Calculated properties

r²SCAN gives tetragonal Sr2Pd4In3Sn (P-4m2, no. 115) a states at the Fermi level of 0.44 per eV per atom.

r²SCAN gives orthorhombic YGa6Al5 (Cmmm, no. 65) a states at the Fermi level of 0.40 per eV per atom.

r²SCAN predicts that TiMo2NiP4 (P-3m1) has a states at the Fermi level of 0.40 per eV per atom.

r²SCAN gives orthorhombic Sr2Au3Al (Fmmm, no. 69) a states at the Fermi level of 0.56 per eV per atom.

r²SCAN gives trigonal Y2RuZn6 (P-3m1, no. 164) a states at the Fermi level of 0.54 per eV per atom.

r²SCAN gives hexagonal Sr2Pd6As3 (P-62m, no. 189) a states at the Fermi level of 0.23 per eV per atom.

r²SCAN predicts that triclinic Ti4Ta2WMo2 (P-1, no. 2) has a states at the Fermi level of 0.94 per eV per atom.

r²SCAN gives tetragonal Mg4NiAg (P4/mmm, no. 123) a states at the Fermi level of 0.40 per eV per atom.

r²SCAN gives VPd7 (I4/mmm) a states at the Fermi level of 1.09 per eV per atom.

r²SCAN gives tetragonal Sr2IrPtN (P4/mmm, no. 123) a states at the Fermi level of 0.19 per eV per atom.

r²SCAN predicts that monoclinic Sc4NiGa (C2/c, no. 15) has a states at the Fermi level of 0.87 per eV per atom.

r²SCAN predicts that trigonal V3CrIn2C2 (P3m1, no. 156) has a states at the Fermi level of 0.39 per eV per atom.

r²SCAN gives tetragonal Ti2MoAu (P4/mmm, no. 123) a states at the Fermi level of 0.79 per eV per atom.

r²SCAN+rVV10 predicts that La5Au2N2 (Ima2) has a states at the Fermi level of 0.67 per eV per atom.

r²SCAN gives orthorhombic Hf2AlSn3 (Amm2, no. 38) a states at the Fermi level of 0.27 per eV per atom.

r²SCAN predicts that hexagonal YNi2B (P6_222, no. 180) has a states at the Fermi level of 0.28 per eV per atom.